DFT results

Within GGA-PBEsol, the band of the bend of OH bonded to Si (mixed with the Si-O stretch of OH bonded to Si; motion of the slab's own bonds; 4 modes per cell) at the reacting site before the step O-H* + RuCpEt(CO)2 → O-Ru(C5H5)(CO)2* + C2H6 on α-cristobalite SiO2(101) with 4.9 single silanols per nm² (1.6 nm² cell) (remark: not checked against measurements) is found to have an infrared intensity (per cell, field normal to the surface) of 50 km/mol.